First-principles data

r²SCAN, from the optical spectrum gives Ca3LaO4 [R-3m] a plasma frequency of the Drude term of 3.07 eV.
r2SCAN gives monoclinic Tl2La2GeSiO8 [P2_1] a total magnetic moment per atom of 0.00 μ_B/atom.
HSEsol predicts that tetragonal Cu2ZnTiS4 [P-42m] has a volume per atom of 18.6 Å3/atom.
LDA gives the monoclinic Ba3P (021) surface [C2/m] an E_vac − E_F of 2.42 eV.